Computed values

Ti<sub>5</sub>Si<sub>3</sub> (pentatitanium trisilicide) (space group P6<sub>3</sub>/mcm, #193), Ar trapped at a vacancy of Ti, lowest-energy Ti site, Ar coordinated by 5 Ti and 3 Si; r2SCAN meta-GGA; partial charge on argon from Bader analysis: -0.28 e; Ar Bader volume: 17.4 Å3
clean GaAs(001) with the c(4×4)β reconstruction, reaction H2Se(g) → SeH* + H* (dissociative adsorption) at the two atoms of one dimer (bare As and bare As), the block's central dimer, A<sub>cell</sub> = 1.28 nm²; r²SCAN+rVV10 (remark: this method missed its lab check on barriers); surface reaction barrier from the adsorbed reactant, E<sub>act</sub>: 1.06 eV; TS energy vs. separated reactants: 0.82 eV; energy barrier of the reverse step: 0.23 eV; energetic span of the reaction path (largest rise from any state to a later one): 1.06 eV
cubic boron arsenide (space group F-43m, #216), interstitial Pd diffusion, path: the lowest for long-range travel, charge 0; DFT (PBEsol) (remark: not checked against measurements); isotropic activation elastic dipole (saddle minus orientationally averaged initial state, expansion positive): -1.1 eV
bare AlN(10-10) surface, ordered monolayer of the phosphonic acid C12H24F3O3P (R-PO(OH)2 → RPO3H* + H*, R = 12,12,12-trifluorododecyl, H* on a surface anion); rev-vdW-DF2 (remark: not checked against measurements; a small difference, which magnifies errors; at one density or more, protons moved, so the layer isn't quite the equation's product; at one density or more, the molecules pull a cation off the surface, and may etch it); grafting energy per additional molecule between grafting densities of 3.24 and 4.32 nm⁻² (negative = favourable): -3.7 eV
a-In–Ga–Zn–O with cation ratio In:Ga:Zn = 2:1:3, O atom (neighbours Ga at 1.88 Å (which has 5 O), Zn at 2.02 Å (5 O), In at 2.21 Å (6 O), In at 2.38 Å (4 O); 3.44 Å from the defect) at an O vacancy (charge 0; the missing O was bonded to 1 In, 1 Ga and 2 Zn; nearest metals Zn at 1.7 Å, In at 1.7 Å, Ga at 2.0 Å, Zn at 2.4 Å and Zn at 3.5 Å), spectrum broadened by 1 eV, photon energies calibrated using the experimental ZnO peak; r²SCAN with a full core hole (remark: not checked against measurements; a learned potential made the glass; it may ionize in a larger cell; includes a lasting rearrangement of the glass); O K-edge σ<sub>abs</sub> at peak 1 of 3: 1.17 Mb; O K-edge XANES peak height (absolute cross section, 2nd of 3 peaks): 0.95 Mb; maximum cross-section of the 3rd of 3 peaks in the O K-edge absorption spectrum: 0.38 Mb
Ga vacancy near the Si<sub>3</sub>N<sub>4</sub> interface on both polar faces of Al<sub>0.25</sub>Ga<sub>0.75</sub>N, d = 3.9 Å from interface 2 into Al<sub>0.25</sub>Ga<sub>0.75</sub>N, (000-1) N-face of Al<sub>0.25</sub>Ga<sub>0.75</sub>N abutting Si<sub>3</sub>N<sub>4</sub>, NN: 4 N; HISS (remark: one site in one model; the defect moves or rebonds away from this site; the same calculation in HSE06 missed its lab check); spacing of the (q/q−1) and (q+1/q) charge transition levels, U_eff = ε(q/q−1) − ε(q+1/q), at q = +3: 0.86 eV; spacing of the (q/q−1) and (q+1/q) charge transition levels, U_eff = ε(q/q−1) − ε(q+1/q), at q = +2: -0.83 eV; spacing of the (q/q−1) and (q+1/q) charge transition levels, U_eff = ε(q/q−1) − ε(q+1/q), at q = +1: 0.82 eV
InAlP2 (P-4m2) with Mg on 12.5% of the Al sites (1.4×10²¹ cm⁻³), ordered alloy, periodic array of neutral dopants, at the undoped r2SCAN lattice, no spin-orbit coupling; LAK on r²SCAN geometries (remark: not checked against measurements); rigid-band Fermi energy measured downward from the valence band edge of the dopant-free host at matched hole density: 0.282 eV; g(E<sub>F</sub>) of the undoped host in the rigid-band model at equal hole concentration: 9.7e+21 per eV per cm³
a bilayer of PtSSe (Se-Pt-S from the bottom) on PtS2 in AbC BcA stacking, sites lettered from the bottom, anions in capitals, strained to a common lattice; HSE06 on r²SCAN+rVV10 geometries (remark: not checked against measurements); absolute Γ-point VBM position (referenced to the vacuum above): -6.846 eV; proportion of the valence-band-edge state localised in layer 1 from the bottom: 0.00 %; proportion of the valence-band-edge state localised in layer 2 from the bottom: 100 %; conduction band edge position E<sub>c</sub> relative to the upper vacuum level, at 0.50 of the way from the zone center to M: -5.143 eV; layer 1 character of the conduction-band minimum (bottom layer = 1): 84 %; layer 2 character of the conduction-band minimum (bottom layer = 1): 16 %
a-In–Ga–Zn–O with cation ratio In:Ga:Zn = 1:1:2, O atom (neighbours Ga at 1.86 Å (which has 4 O), Zn at 2.00 Å (4 O), Zn at 2.04 Å (5 O), Zn at 2.09 Å (5 O)), no defects, quench #6, broadening = 1 eV, energy calibrated to expt. ZnO peak; r²SCAN with half a core hole (remark: not checked against measurements; a learned potential made the glass); O K-edge peak absorption cross section (single peak): 1.26 Mb
a-In–Ga–Zn–O with cation ratio In:Ga:Zn = 3:1:1, Zn atom (bonded to 4 O; 2.45 Å from the defect) at interstitial H (charge +1; as a hydroxyl; nearest metals Zn at 2.3 Å, Zn at 2.5 Å, In at 2.6 Å, In at 2.8 Å and In at 2.8 Å); HSE06 on r²SCAN geometries (remark: such values missed their lab check; a learned potential made the glass; includes a lasting rearrangement of the glass); ⁶⁷Zn quadrupole coupling C_Q (eQV_zz/h): 24.2 MHz
a Si vacancy near the interface of pseudomorphic Si0.5Ge0.5 on Si(001), 3.4 Å into the Si from interface 1; HSE06 hybrid DFT (remark: one site in one model; shallow levels aren't counted; the defect moves or rebonds away from this site); preferred charge state in the p-type limit (Fermi level at the Si<sub>0.5</sub>Ge<sub>0.5</sub> VBM): 0.00 e; favored charge state under n-type-limit conditions, E<sub>F</sub> = E<sub>C</sub> of Si<sub>0.5</sub>Ge<sub>0.5</sub>: -2 e
fluorine-terminated m-ZrO<sub>2</sub>(-111) with a F surface density of 18.0 nm⁻², reaction Zr(C2H5)2* + 2 F* → Zr vacancy + ZrF2(C2H5)2(g) at a top Zr atom (originally bonded to 6 F; already out on the surface, 6.4 Å from its lattice site), 1.33 nm² supercell with the surface rebuilt; RPBE//r²SCAN+rVV10 (remark: not checked against measurements; the surface has many rebuilt forms, and lower ones may exist; the surface is metastable, as it has a lower form); etch product desorption energy: -0.14 eV